Calculated properties

DFT (r2SCAN) predicts that NbCoSi(001) surface (No. 129) (12.3 Å thick layer) has a mean nearest-neighbor separation of 2.419 angstrom, a film thickness measured between the outermost atomic centers of 9.991 angstrom and a minimum interatomic distance of 2.309 angstrom.